Computed values

| formula | case | functional | remark | result |
|---|---|---|---|---|
| Mo substituting for Si at the asymmetric 60° grain boundary (-9 3 4)/(-5 -1 20) in C11b MoSi2 | most favorable arrangement found at an antisite density of 6.63 nm⁻² | r²SCAN | not checked against measurements; a lower structure may exist | mean segregation energy per antisite atom (segregated state minus substitutional state in bulk MoSi₂) -3.45 eV |
| Mo substituting for Si at the coincidence interface of tetragonal MoSi2(110) with Ti(0001) | one antisite atom per 0.71 nm², matched at 4:9 surface cells, rotated by 0.1°, Ti strained by 2.8% and 2.5% | r²SCAN | not checked against measurements; an idealized interface, with no sites tried inside the Ti; a lower, rearranged form isn't counted | E_seg,min (from a substitutional site in bulk MoSi₂, negative if bound) -2.23 eV |
| Mo substituting for Si at the metastable form of the coincidence interface of tetragonal MoSi2(110) with O-terminated α-quartz SiO2(0001) | one antisite atom per 1.59 nm², 9:7 coincidence of surface cells, 19° rotation, SiO₂ strained by 4.4% and 4% | r²SCAN | not checked against measurements; an idealized interface, with no sites tried inside the SiO2; the partner has distorted; the clean interface may be only metastable; the host has moments that may be an artifact | E_seg,min (from a substitutional site in bulk MoSi₂, negative if bound) -3.16 eV |
| As substituting for Si at the coincidence interface of tetragonal MoSi2(110) with Ta-terminated WC-type TaN(0001) | substituting on the most compressed Si site, one solute atom per 0.71 nm², matched at 4:9 surface cells, rotated by 0.1°, TaN strained by 2.8% and 2.5% | r²SCAN | not checked against measurements; an idealized interface, with no sites tried inside the TaN | ΔE_seg from a substitutional site in bulk MoSi₂ (negative = attractive) 0.10 eV |
| Si substituting for Mo at the coincidence interface of tetragonal MoSi2(110) with β-Si3N4(0001) | one antisite atom per 0.53 nm², 3:1 coincidence of surface cells, 29.9° rotation, Si₃N₄ strained by 3.1% and 2.8% | GGA-PBEsol | not checked against measurements; an idealized interface, with no sites tried inside the Si3N4; the two sides sheared, so it depends on the coverage | E_seg,min (from a substitutional site in bulk MoSi₂, negative if bound) -4.17 eV |
| Cl substituting for Si at the coincidence interface of tetragonal MoSi2(110) with N-terminated TiN(111) | substituting for Si 0.4 Å from the interface plane, one solute atom per 0.71 nm², matched at 4:9 surface cells, rotated by 0.1°, TiN strained by 0.9% and 0.6% | r²SCAN | not checked against measurements; an idealized interface, with no sites tried inside the TiN; the solute relaxes over 1 Å off that site | ΔE_seg from a substitutional site in bulk MoSi₂ (negative = attractive) -1.73 eV |
| Cl substituting for Si at the coincidence interface of tetragonal MoSi2(110) with Si-terminated 3C-SiC(111) | solute at an Si site, 1.1 Å from the interface plane, 0.71 nm² of interface per solute atom, matching 4:9 surface unit cells, rotated 0.1°, SiC at -2% and -2.3% strain | r²SCAN | not checked against measurements; an idealized interface, with no sites tried inside the SiC | ΔE_seg from a substitutional site in bulk MoSi₂ (negative = attractive) -3.24 eV |
| S substituting for Si at the coincidence interface of tetragonal MoSi2(110) with Ru(0001) | Si-site substitution 1.3 Å from the interfacial plane, one impurity atom per 1.24 nm², supercell of 7:19 surface unit cells, 4.2° in-plane rotation, 1.6% and 1.3% strain applied to Ru | r²SCAN | not checked against measurements; an idealized interface, with no sites tried inside the Ru | ΔE_seg from a substitutional site in bulk MoSi₂ (negative = attractive) -1.36 eV |